Computed values

formula & system & functional & remark & result \\
\hline
clean (010) face of orthorhombic NiSi (Pnma, shortest axis b) & Mg atom (in C5H5Mg; bonded to 5 C, and to 2 Ni of the surface) of reacted MgCp2 (split into C5H5Mg (on Ni) and C5H5 (on Ni and Si)), 0.89 nm⁻² coverage & r2SCAN+rVV10 & the thin slab distorts; the surface is metastable, as it has a lower form; other products may be lower & smallest bond length d(Mg–C) 2.33 Å; max. Mg-C bond distance 2.34 Å; shortest Mg–Ni bond length to the surface 2.58 Å; d$_{max}$(Mg–Ni) to the surface 2.67 Å; height above the topmost non-hydrogen atom of the adsorbate-free surface 2.1 Å \\
bare C54-phase TiSi$_{2}$(001) & Mg atom (bonded to 7 C, and to 2 Si and Ti of the surface) of intact adsorbed MgCp2, 0.64 nm⁻² coverage & r2SCAN+rVV10 & the thin slab distorts; the surface is metastable, as it has a lower form; partly dissociated, with a bond stretched by over 18% & smallest bond length d(Mg–C) 2.37 Å; max. Mg-C bond distance 2.54 Å; shortest Mg–Si bond length to the surface 2.87 Å; d$_{max}$(Mg–Si) to the surface 2.90 Å; adsorbate–surface Mg–Ti bond length 3.24 Å; height above the topmost non-hydrogen atom of the adsorbate-free surface 2.6 Å \\
CoSi$_{2}$(111) without adsorbates, its outer trilayer consisting of one Co plane between two Si planes & Mg atom (bonded to 3 C, and to Co and Si of the surface) of intact adsorbed MgCp2, 0.91 nm⁻² coverage & r2SCAN+rVV10 & partly dissociated, with a bond stretched by over 18% & smallest bond length d(Mg–C) 2.37 Å; max. Mg-C bond distance 2.43 Å; adsorbate–surface Mg–Co bond length 2.52 Å; adsorbate–surface Mg–Si bond length 2.86 Å; height above the topmost non-hydrogen atom of the adsorbate-free surface 1.9 Å \\
bare Cu(111) & Mg atom (bonded to 4 C, and to 4 Cu of the surface) of intact adsorbed MgCp2, coverage 1.14 per nm² & r2SCAN+rVV10 & partly dissociated, with a bond stretched by over 18%; at best metastable, as a reacted form is lower & smallest bond length d(Mg–C) 2.32 Å; max. Mg-C bond distance 2.45 Å; shortest Mg–Cu bond length to the surface 2.59 Å; d$_{max}$(Mg–Cu) to the surface 3.13 Å; height above the topmost non-hydrogen atom of the adsorbate-free surface 2.2 Å \\
p(2×2)-O/Ir(111) (0.25 ML, fcc hollow) & Mg atom (bonded to 6 C, and to O and Ir of the surface) of intact adsorbed MgCp2, 0.98 nm⁻² coverage & r2SCAN+rVV10 & partly dissociated, with a bond stretched by over 18% & smallest bond length d(Mg–C) 2.39 Å; max. Mg-C bond distance 2.50 Å; adsorbate–surface Mg–O bond length 1.99 Å; adsorbate–surface Mg–Ir bond length 2.64 Å; height above the topmost non-hydrogen atom of the adsorbate-free surface 1.3 Å \\